Simulation summary

| crystal | space group | system | functional | remark | formation energy [eV] |
|---|---|---|---|---|---|
| Al3PAs2 | Pm | neutral P-on-Al antisite (site 3 of 6), 48-atom cell, from the pure elements | LDA | doubtful: it includes the strain energy of another functional's geometry | 2.77 |
| tetragonal IrFeCaP₂ | #119 | neutral V_P center, 25-site supercell, all Δμ = 0 relative to the elemental phases | LDA | doubtful: it includes the strain energy of another functional's geometry | 3.34 |
| Ga2B5N6As | Cm | neutral N vacancy (site 4 of 6), 42-atom cell, from the pure elements | r2SCAN+D4 | doubtful: it includes the strain energy of another functional's geometry | 2.60 |
| ZrGe | Cmcm | neutral Ge interstitial, 24-atom cell, Zr-rich | MACE-MPA-0 (machine-learned potential) | - | 6.03 |
| YRhPtSi2 | I-4m2 | neutral Rh interstitial, 25-atom cell, from the pure elements | r2SCAN+SOC | doubtful: it includes the strain energy of another functional's geometry | 1.80 |
| tetragonal Al₄Au₄Ba₃ | #121 | neutral Auᵢ center, 33-site supercell, all Δμ = 0 relative to the elemental phases | HSE06 | doubtful: it includes the strain energy of another functional's geometry | 0.45 |
| trigonal AgKSiF₆ | #149 | neutral Oᵢ center, 27-site supercell, all Δμ = 0 relative to the elemental phases | LDA | doubtful: it includes the strain energy of another functional's geometry | 1.28 |
| orthorhombic AlCrZnS₄ | #74 | neutral Cr_Al center, 28-site supercell, all Δμ = 0 relative to the elemental phases | r2SCAN | - | 0.46 |